First-principles data

crystal  symmetry  functional  formation energy [eV per atom]
Sn3Se7  No. 12  r2SCAN+rVV10  -0.37